formula; space group; system; functional; remark; surface formation energy [J m-2]; experiment
BaCd2CTe(11-20); P3m1; slab thickness = 4.4 Å; r²SCAN; doubtful: it includes the strain energy of another functional's geometry; 0.4; -
ilmenite CdSnO3; R-3; (0001) surface, 10.0 Å film; MACE-MPA-0 (machine-learned potential); -; 0.6; -
hexagonal close-packed nickel(0001); -; slab thickness = 6.0 Å; GGA-PBEsol; -; 2.2; Ni (Fm-3m): mean surface energy 1.81 J/m² (at the melting point)
CuPt-ordered In0.5Ga0.5Sb(11-20); -; slab thickness = 4.4 Å; PET-MAD-S 1.6 (machine-learned potential); -; 0.4; -
WC-type niobium nitride(11-20); P-6m2; slab thickness = 8.8 Å; PET-OMAD-S (machine-learned potential); -; 2.8; -
HfTa2C3(110); I4/mmm; slab thickness = 6.7 Å; GGA-PBEsol; -; 1.8; -
rutile tungsten dioxide(100); P4_2/mnm; slab thickness = 15.0 Å; GGA-PBE; -; 1.4; -
aluminum diboride(11-20); P6/mmm; slab thickness = 9.0 Å; PET-MAD-S 1.6 (machine-learned potential); -; 2.4; -
ordered In0.75Al0.25As(010); Cm; slab thickness = 10.5 Å; LDA; -; 0.7; -
hafnium digermanide(001); Cmcm; slab thickness = 3.8 Å; GGA-PBEsol; -; 1.5; -
NaZn2Ga2(100); I4/mmm; slab thickness = 7.9 Å; LDA; -; 0.8; -
TiWRu2; P4/mmm; (110) surface, 10.4 Å film; r²SCAN; doubtful: it includes the strain energy of another functional's geometry; 2.6; -
rokühnite (H4FeO2Cl2); -; (110) surface, slab thickness = 17.3 Å; r²SCAN; doubtful: the cell isn't fully relaxed; 0.0; -
titanium monosilicide(010); Cmmm; slab thickness = 8.2 Å; WC; doubtful: it includes the strain energy of another functional's geometry; 1.4; -
PdAg3(100); I4/mmm; slab thickness = 8.2 Å; revPBE; doubtful: it includes the strain energy of another functional's geometry; 0.8; -
copper indium telluride(010); C2/m; slab thickness = 6.2 Å; PET-OMAD-S (machine-learned potential); -; 0.5; -
KSbSe2(001); P2/c; slab thickness = 6.3 Å; PET-MAD-S 1.6 (machine-learned potential); -; 0.1; -
CdHg2Zn2Te5(010); Cm; slab thickness = 8.8 Å; PET-OMat-S (machine-learned potential); -; 0.1; -
GeSi2N4(010); P2_1/m; slab thickness = 7.4 Å; LDA; doubtful: it includes the strain energy of another functional's geometry; 2.8; -
ordered Zr0.5Ti0.5Si(010); Pmn2_1; slab thickness = 6.8 Å; GGA-PBE; -; 2.4; -
TiNbN2; I41/amd; (001) surface, 8.6 Å film; LDA; doubtful: it includes the strain energy of another functional's geometry; 1.8; -
SnGe3Se2Te2; Cm; (010) surface, 8.2 Å film; PET-OMat-S (machine-learned potential); -; 0.2; -
VCoCuAl(110); P4mm; slab thickness = 5.9 Å; SevenNet-l3i5 (machine-learned potential); -; 1.9; -
YFeNiSi2(100); I-4m2; slab thickness = 5.8 Å; PET-OMat-S (machine-learned potential); -; 1.9; -
fcc copper(110); -; slab thickness = 6.3 Å; GGA-PBE; doubtful: it includes the strain energy of another functional's geometry; 1.5; Cu (Fm-3m): mean surface energy 1.78 J/m²
zinc germanium nitride(11-20); R3m; slab thickness = 4.8 Å; GGA-PBE; -; 1.2; -
CdZn2SSe2(010); Cm; slab thickness = 8.1 Å; GGA-PBE; -; 0.3; -
NiFe(11-20); P-6m2; slab thickness = 7.4 Å; EAM (force field); -; 1.8; -
WIrO4(100); Cmmm; slab thickness = 9.9 Å; GGA-PBE; -; 1.7; -
thortveitite-type yttrium disilicate(110); -; slab thickness = 5.4 Å; GGA-PBEsol; doubtful: it includes the strain energy of another functional's geometry; 1.3; -
TaTiSi2; Cmmm; (100) surface, 8.9 Å film; r²SCAN; doubtful: it includes the strain energy of another functional's geometry; 2.1; -
B2 TiRu; Pm-3m; (110) surface, 8.6 Å film; vdW-DF-cx; doubtful: it includes the strain energy of another functional's geometry; 3.0; -